NP3Pt2 in P2_1 by optB86b-vdW (remark: doubtful: it includes the strain energy of another functional's geometry) → E_mix (ref. PtN2 and PtP2, both Pa-3) 70.97 meV/atom